HSE06 with independent particles predicts that Al<sub>2</sub>Te<sub>3</sub> (R-3c, No. 167) (wavelength: 1000) has an independent-particle optical dielectric constant from the HSE06 band structure of 11.74. HSE06 with independent particles gives HgCd<sub>2</sub>Se<sub>2</sub>S (Cmc2<sub>1</sub>, No. 36) (wavelength: 589) an independent-particle optical dielectric constant from the HSE06 band structure of 6.13.